Calculated properties

formula	system	functional	remark	infrared intensity (per cell, field normal to the surface) [km/mol]
H/Si(001)-(2×1) (fully covered apart from the reacting sites)	band of the Si-Si stretch of SiH3 bonded to Si (mixed with the motion of the slab's own bonds; 2 modes per cell) at the reacting site after the step Si2H6(g) → SiH3* + SiH3* (at the two atoms of one dimer (bare Si and bare Si)), cell covering 2.4 square nanometres	r2SCAN+rVV10	not checked against measurements; this method's intensities are noisy on Si and Ge, and weak ones by twofold or more; the product may have lower forms	0.0
OH-terminated α-cristobalite SiO$_2$(101) with 4.9 single Si-OH groups per nm²	band of the O-H stretch of weakly hydrogen-bonded OH bonded to Si (one mode per cell) at the reacting site before the step O-H* + Si(nPr)Cl3 → O-Si(nPr)Cl2* + HCl, cell covering 1.6 square nanometres	r2SCAN+rVV10	not checked against measurements	18